Simulation summary

At the r²SCAN level, Ca replacing Al in aluminum nitride (AlN) (charge state -1) shows a Bader charge of N (mean over 4 atoms 2.2 Å from the defect's centre) of -2.31 e, a Bader charge of N (one atom 3.0 Å from the defect's centre) of -2.40 e, a Bader charge of Al (mean over 3 atoms 3.1 Å from the defect's centre) of 2.40 e and a Bader charge of Al (mean over 9 atoms 3.2 Å from the defect's centre) of 2.40 e.
According to r²SCAN+rVV10//rev-vdW-DF2, the reaction Rh(EtCp)(chd)(g) + 9/4 CH3OH(g) → Rh(s) + 13/2 C2H4(g) + 9/4 CO(g) (chd: 1,3-cyclohexadiene) (remark: this method missed its lab check, putting depositions too far uphill) has an electronic reaction energy of 5.64 eV, a reaction free energy with each gas at 1 bar (200 °C) of 0.69 eV, a reaction free energy with each gas at 1 bar (300 °C) of -0.22 eV and a reaction free energy with each gas at 1 bar (400 °C) of -1.13 eV.
At the r²SCAN+rVV10 level, an N atom (in C4H12N2Si; bonded to 2 C and Si, and to Al of the surface) of reacted SiH2(NMe2)2 (split into C4H12N2Si (on Al and Ru) and 2 × H (on Ru)) on clean RuAl(110) surface (θ = 1.00 nm⁻²) (remark: other products may be lower) shows a bond length N-C of 1.47 Å, a bond length N-Si of 1.83 Å, a bond length N-Al (to the surface) of 2.18 Å and a height above the adsorbate-free surface's top heavy atom of 2.3 Å.
At the r²SCAN+rVV10 level, the reaction Si-Si + HF → Si-F + H-Si of one molecule with one Si-Si bond in a-Si:H (10% H, H12Si108 cell) (lowest obtained in a survey of bonds of the same type) (remark: this method missed its lab check on reaction energies; a learned potential made the glass; some cells of the glass have a lower form) shows a reaction energy (from the free gas and the empty glass, negative if favourable) of -2.29 eV.
At the CCSD(T)//ωB97X-D3(BJ) level, the gas-phase dissociative electron attachment e⁻ + GaMe2(OiPr) → GaMe2 + OiPr⁻ (remark: not checked against measurements) shows a thermochemical threshold energy at 0 K of 2.49 eV.
According to HSE06 on r²SCAN+rVV10 geometries, 1L CuInP2S6 (CuInP2S6 structure type) (fixed-cell homogeneous polarization reversal path at a biaxial strain of -1%) (remark: not checked against measurements; not at this method's own saddle) has a switching barrier of 221.21 meV per 10-atom cell.
At the r²SCAN-D4//ωB97X-D3(BJ) level, the gas-phase ion-pair formation e⁻ + SeH(NEtMe) → Se(NEtMe)⁺ + H⁻ + e⁻ (remark: not checked against measurements) shows a thermochemical threshold energy at 0 K of 9.54 eV.
According to ωB97M-V//ωB97X-D3(BJ), the gas-phase dissociative ionization e⁻ + CH2tBu → CH3C(CH)(CH3)2⁺ (rearranged) + H + 2 e⁻ (parent molecule: neopentyl radical) (remark: not checked against measurements) has a thermochemical threshold energy at 0 K of 9.65 eV.
At the scalar-relativistic PBE0 level, a pair of neutral Sc and Nb atoms in vacuum (state: lowest found, energy reference: free atoms) (remark: not checked against measurements) shows an interaction energy (0.6 Å apart) of 860.4 eV, an interaction energy (0.7 Å apart) of 516.8 eV, an interaction energy (0.8 Å apart) of 308.7 eV, an interaction energy (0.9 Å apart) of 186.3 eV, an interaction energy (1 Å apart) of 116.8 eV and an interaction energy (1.1 Å apart) of 73.31 eV.
According to r²SCAN + Landauer transport, the fcc Al(111) / 3.2 O atoms per nm² / fcc Al(111) junction (listed from the bottom up, close-packed rows parallel, the two leads aligned) (remark: this method missed its lab check on sharp joins of pure metals; an idealized interface) has a specific resistance of 0.244 fΩ m², a mean electron reflection probability of 25.5 % and a Landauer conductance per area of 1.044 ×10¹⁵ S/m².
At the transition-state theory on r²SCAN+rVV10 with RPBE's prefactor level, a single Ru adatom on Co(0001) with Pb in a quarter of its top layer (remark: not checked against measurements; the adatom is metastable, as it's lower once it enters or rearranges the surface; the added element's arrangement is assumed; the prefactor is assumed, and may be tenfold off) shows a rate per path of exchange with a surface atom (25 °C) of 8.3e-08 s⁻¹, a rate per path of exchange with a surface atom (100 °C) of 0.00067 s⁻¹, a rate per path of exchange with a surface atom (250 °C) of 19 s⁻¹ and a rate per path of exchange with a surface atom (400 °C) of 5700 s⁻¹.
At the HSE06 on r²SCAN geometries level, an O atom (bonded to 3 In and 1 Zn; 2.86 Å from the defect) at interstitial H (charge -1; as H on metal; nearest metals In at 1.9 Å, In at 2.1 Å, In at 2.9 Å, In at 3.0 Å and Zn at 3.4 Å) in amorphous In-Ga-Zn-O (In:Ga:Zn = 4:1:1) (remark: such values missed their lab check; a learned potential made the glass; usually not the lowest form at this charge) shows a quadrupole coupling C_Q of ¹⁷O of 2.64 MHz.
According to LAK on r²SCAN geometries, an H atom (neighbours Zn at 1.73 Å (which has 4 O), Zn at 2.00 Å (4 O); nearest O at 2.56 and 2.62 Å) with the most spin in its sphere at interstitial H (charge 0; as H on metal; nearest metals Zn at 1.7 Å, Zn at 2.0 Å, Ga at 3.0 Å, Ga at 3.1 Å and Ga at 3.1 Å) in Ga-Zn-O in the amorphous phase (Ga:Zn at. ratio 1:1) (remark: a learned potential made the glass; this form is never the stable one in HSE06) has an isotropic ¹H hyperfine coupling of 754 MHz, a principal ¹H hyperfine value (smallest in size) of 753 MHz, a principal ¹H hyperfine value (middle in size) of 754 MHz and a principal ¹H hyperfine value (largest in size) of 755 MHz.
At the DFT-LDA level, wurtzite GaN co-doped with Zn (4.17% of cation sites) and Ta (2.08% of cation sites) (unstressed, disorder represented by a single Ga45Zn2TaN48 quasirandom cell) (remark: not checked against measurements) shows a longitudinal sound speed along c at open circuit of 7.87 km/s.
At the r²SCAN + a Boltzmann size-effect model level, titanium silicon carbide MAX phase ((11-20) single crystal, in-plane transport perpendicular to [1-100], fully diffuse surface scattering (p = 0)) (remark: not checked against measurements; its bulk resistivity comes from a calculation that missed its lab check) shows a thin-film resistivity at 295 K (5 nm thick) of 34.4 μΩ cm, a thin-film resistivity at 295 K (10 nm thick) of 29.3 μΩ cm and a thin-film resistivity at 295 K (20 nm thick) of 26.4 μΩ cm.
According to optB88-vdW//rev-vdW-DF2, Si-terminated C49-TiSi2(021) (lattice parameters a < c < b) covered with atomic bromine (in-plane cell area 1.36 nm²) (remark: not checked against measurements; at best metastable in rev-vdW-DF2; may be far too high, as forms that rebuild the surface were set aside) has a mean formation energy per adsorbate (11.1 per nm², against Br2(g)) of -1.32 eV.
According to transition-state theory on rev-vdW-DF2//r²SCAN+rVV10 (no better than guessing on published processes), the initial uptake of MoCl5 after the inhibitor 1-hexyne (100 Pa; a layer with a one-molecule gap in each cell wherever it stays) on bare Mo(110) vs. a-SiO2 (4.1 OH/nm²) (precursor pressure of 10 Pa) (remark: this method missed its lab check on sticking probabilities; first steps on ideal surfaces, not a film's selectivity; one patch of a glass that a learned potential made; the slab has a lower form; this approach missed its lab check on selectivity; uptake on Mo(110) is rough; uptake on SiO2 may be too low) has a log10 of the uptake rate on Mo(110) over that on SiO2 (250 °C) of -2.1 and a log10 of the uptake rate on Mo(110) over that on SiO2 (400 °C) of -2.4.
According to PBE0-D3(BJ)//ωB97X-D3(BJ), gaseous TaMe2 (name: dimethyltantalum) has an electronic energy of the quartet relative to the doublet of 0.00 eV.
At the LAK on r²SCAN geometries level, an O atom (bonded to 2 In, 1 Ga and 1 Zn at 1.91 to 2.55 Å) in a-InGaZnO4 (low density, 5.53 g/cc) (quenched structure 1, no defects) (remark: such values missed their lab check; a learned potential made the glass) shows a quadrupole coupling C_Q of ¹⁷O of 2.62 MHz.
At the DFT-LDA level, perovskite SrTiO3 with 1 Sc and 1 Ta both substituting for Ti per 4 formula units (lowest-energy config. found, stress σ = 0, s.g. P1) (remark: not checked against measurements) shows a calculated band gap of 2.14 eV.
According to transition-state theory on rev-vdW-DF2//r²SCAN+rVV10, the reaction Hf(NMe2)4 → C8H23HfN4* + H* (by C-H scission; Hf(NMe2)4 = tetrakis(dimethylamido)hafnium) at a full inhibitor layer of benzotriazole (bound by benzotriazole → C6H5N3*; 2.0 per nm²), less one molecule per cell, on clean W(110) surface (1.48 nm² slab cell, gas phase at 10 Pa) (remark: not checked against measurements; with estimated vibrations) has a Arrhenius activation energy of the reaction from the adsorbed state (250 °C) of 0.42 eV, a log10 of the rate constant of the reaction from the adsorbed state in s⁻¹ (250 °C) of 9.0, a log10 of the reverse rate constant in s⁻¹ (250 °C) of 1.8 and a log10 of the reaction probability per collision (250 °C) of 0.0.
At the r²SCAN+rVV10//rev-vdW-DF2 level, the step in which adsorbed ScBr3 and adsorbed AlI2 react to give adsorbed AlBrI2 and adsorbed ScBr2 on Al/Sc-terminated Al3Sc(111) (remark: the same calculation in rev-vdW-DF2 missed its lab check; the barrier may be too low, as DFT didn't follow the whole path; the top lies below the separated reactants or products) shows an activation barrier from the separately adsorbed reactants of 0.49 eV.
At the HSE level, a substitutional Al dopant in carbon (C) (Fd-3m, #227) (charge 0, spin 1/2, about C3v symmetry, nucleus: C with 4 C at 1.53 to 1.55 Å, 2.34 Å from the atom with the most spin, mean of 3 alike) shows an isotropic ¹³C hyperfine coupling a of 19.4 MHz, an axial ¹³C hyperfine coupling b (A∥ = a + 2b) of 6.25 MHz, a net spin on the atom (in its Voronoi cell) of 0.043 electrons, a net s spin on the atom (in its PAW sphere) of 0.004 electrons and a net p spin on the atom (in its PAW sphere) of 0.031 electrons.
According to r²SCAN+rVV10//rev-vdW-DF2, the reaction CH2NCH2* → CH2N* + CH2* on Si-terminated PtSi(011) (axes b < a < c) (remark: not checked against measurements) has a reaction energy (each species adsorbed separately) of -0.04 eV.
According to r²SCAN+rVV10, Si2Cl6 adsorbed on Ru(0001), with a full layer of H in fcc hollows (coverage 0.99 per nm², intact) has a deformation energy of the surface of 0.00 eV, a deformation energy of the adsorbate of 0.07 eV, an interaction energy of the deformed adsorbate and surface of -0.63 eV and a nonlocal dispersion term of the adsorption energy of -0.54 eV.
At the CCSD(T)//ωB97X-D3(BJ) level, the gas-phase dissociative electron attachment e⁻ + SeEtCl → SeCl⁻ + C2H5 (remark: not checked against measurements) shows a thermochemical threshold energy at 0 K of 0.17 eV.
According to PBE0-D3(BJ)/SMD//B3LYP-D4, the aqueous cleavage of the Si-Ge bond of SiH3-GeH3 (a cluster model of SiGe) by HF (3 further explicit waters, etchant at 1 mol/L, associative path) (remark: this method missed its lab check; the change with temperature is unreliable; ωB97M-V's barriers for Ge and SiGe are far above those from measured etch rates) has a log10 of the Eyring rate per bond in s⁻¹ (80 °C, 1 mol/L of etchant) of -1.4.
At the HSE06 on r²SCAN geometries level, an O atom (bonded to 1 In and 3 Zn at 1.92 to 2.24 Å) in In-Zn-O in the amorphous phase (In:Zn at. ratio 1:3) (quenched structure 3, no defects) (remark: such values missed their lab check; a learned potential made the glass) shows a quadrupole coupling C_Q of ¹⁷O of 2.69 MHz.
According to r²SCAN+rVV10, lanthanum and tantalum co-doped HfO2, monoclinic P21/c polymorph, 6.25% and 6.25% of cation sites respectively (0% biaxial strain relative to the polar phase's (001) plane, lowest-energy orientation for this phase, one Hf28La2Ta2O64 SQS cell) has a density of 9.985 g/cm³ and an effective polar phonon frequency of 331 cm-1.
At the r²SCAN+rVV10//rev-vdW-DF2 level, CH3N(CH3)CHCH2* on NiSi(010) (Ni/Si termination, cell with b < a < c) (remark: the same calculation in rev-vdW-DF2 missed its lab check on binding energies) shows a harmonic free energy of adsorption at 10 Pa (200 °C) of -0.95 eV, a harmonic free energy of adsorption at 10 Pa (300 °C) of -0.64 eV and a harmonic free energy of adsorption at 10 Pa (400 °C) of -0.33 eV.
At the r²SCAN + transition-state theory with a kT/h prefactor level, a Si dangling bond (backed by two Si and one O) near the interface of SiO2 on Si(001) (model 3) (0.7 Å into the Si from interface 2, total charge 0, reaction: Si-H → bare Si + H in a nearby bond) (remark: one path at one site in one model; the same calculation in HSE06 missed its lab check) shows a log10 of the zero-point-corrected forward rate per second (at 125 °C) of -22.5, a log10 of the zero-point-corrected forward rate per second (at 400 °C) of -7.8, a log10 of the zero-point-corrected reverse rate per second (at 125 °C) of 4.1 and a log10 of the zero-point-corrected reverse rate per second (at 400 °C) of 7.9.
At the ωB97M-V//ωB97X-D3(BJ) level, gaseous Hf(OiPr)4 (name: tetraisopropoxohafnium) (remark: the ion is at best metastable) shows a Hf 5d share of the extra electron's orbital in the relaxed anion of 52 %, a Hf 6s share of the extra electron's orbital in the relaxed anion of 35 %, a share of the extra electron's orbital in the relaxed anion that lies outside the free atoms' occupied shells of 7 % and a root-mean-square radius of the extra electron's orbital in the relaxed anion of 1.9 Å.